[PET-OMat-S+D3(BJ) (machine-learned potential)] SiTe [Cmc2_1], 2D slab, 2-layer-thick film: energy of cleavage = 0.44 J m⁻²
[DFT-LDA] Sn2SSe [Pmc2_1], 2D slab, 3-layer-thick film: energy of cleavage = 0.44 J m⁻²
[PET-OMAD-S+D3(BJ) (machine-learned potential)] ScTeI [P3m1], 2D slab, 4-layer-thick film: energy of cleavage = 0.57 J m⁻²
[HSE06+D3] VTe2H [R3m], 2D slab, 3-layer-thick film: energy of cleavage = 0.37 J m⁻²
[rVV10] Ta3CSe3 [R-3], 2D slab, 2-layer-thick film: energy of cleavage = 0.51 J m⁻²
[rVV10] TaMoSe4 [Pmma], sheet, 2 layers: energy of cleavage = 0.49 J m⁻²
[rVV10] GaBNP [C2/m], 2D slab, 3-layer-thick film: energy of cleavage = 0.51 J m⁻²
[rVV10] BaSe2O5 [C2/c], sheet, 2 layers: energy of cleavage = 0.44 J m⁻²